{"compound": "Ga6N3P2As", "space_group": "P3m1", "system": "+1.2% biaxial strain in the (0001) plane", "method": "revTPSS", "DOS within ~0.4 eV of E_F [states/eV per atom]": 0.068}
{"compound": "ordered Mg0.2Hg0.4Zn0.4O", "space_group": "C2/m, monoclinic", "method": "PBE", "volume per atom [Å3/atom]": 12.2}
{"compound": "ordered Ba0.5Sr0.5HfO3", "space_group": "R3m, rhombohedral", "method": "PBEsol", "remark": "doubtful", "formation energy [eV/atom]": -3.49}
{"compound": "VTiSi4", "space_group": "Amm2, orthorhombic", "system": "+2.4% biaxial strain parallel to (010)", "method": "PBEsol", "longest center-to-vertex distance in the Si coordination polyhedron [Å]": 3.210, "ε_⊥ (normal to the (010) plane) [%]": -1.748}
{"compound": "MgTe3", "space_group": "P-421m, tetragonal", "method": "PBE", "bulk modulus B_0 [GPa]": 16}
{"compound": "LaNbO4", "space_group": "I41/a", "method": "MACE-MPA-0 (machine-learned potential)", "formation energy [eV/atom]": -3.28}
{"compound": "WMoS2Se2", "space_group": "P-6m2", "method": "GFN1-xTB (tight binding)", "volume per atom [Å3/atom]": 18.2}
{"compound": "tetragonal rutile VO2", "system": "ferromagnetically ordered", "experiment": "VO2 (C4 (rutile) type, P42/mnm): a = 4.55 Å; VO2 (tetragonal, P42/mnm): density 4.65 g/cm³ (theoretical density)", "method": "PBE", "unit-cell parameter a [Å]": 4.589, "c lattice constant [Å]": 2.843, "crystal density [g/cc]": 4.601, "nearest-neighbor distance averaged over all atoms [Å]": 1.925}
{"compound": "YIn3Sc4N8", "space_group": "Pm, monoclinic", "system": "+0.8% biaxial strain parallel to (001)", "method": "PET-MAD-S 1.6 (machine-learned potential)", "strain energy E_s [meV per atom]": 2.044, "average in-plane stress (tensile positive) [GPa]": 3.313}
{"compound": "Sb2Se2Te", "system": "isolated sheet, biaxially strained in plane by -3%", "method": "PBE", "strain energy E_s [meV per atom]": 14.71, "average in-plane stress (tensile positive) [N/m]": -2.790}
{"compound": "SrNiSi2O6", "space_group": "C2/c", "method": "r²SCAN", "net spin moment [μB/atom]": 0.20}
{"compound": "ordered GeS0.5Se0.5", "space_group": "P4/mmm, tetragonal", "method": "PBEsol", "c44 [GPa]": 31.93}